First-principles data

Formula  Symmetry  Case  Theory  Result
Be3HgZn3S7  R3m  -  r²SCAN  hole mass (harmonic mean over directions) 0.787 m_e
PbMgNaCs  Ama2  -1.5% axial strain in the [001] direction  r²SCAN  lattice constant a 6.727 Å; lattice constant b 9.095 Å; lattice constant c 10.82 Å; density 3.887 g/cm³; mean distance to the nearest neighbour 3.219 Å; shortest distance from Pb to its first shell of neighbours 2.829 Å
B$_7$N$_3$P$_3$As  Imm2  -  HSE06  calculated smallest direct gap 1.204 eV
Al$_3$Cu$_2$CoNbScLi  Pm  -  BEEF-vdW  density of states within about 0.2 eV of the Fermi level 0.810 states/eV per atom
C$_5$H$_{13}$O$_3$P  P2$_1$/c  at 2 GPa  LDA  electron effective mass 0.79 m_e
SnGaFeZr$_6$  P$\bar{6}$  (0001) biaxial strain, ε = -3%  LAK  density of states within about 0.2 eV of the Fermi level 1.202 states/eV per atom
FeAl$_3$Ba$_2$O$_8$  P3  -  HSE06  largest spin moment on one atom 3.931 μB
Ge$_2$C$_3$  R3m  at 2 GPa  r²SCAN  volume 11.1 Å³/atom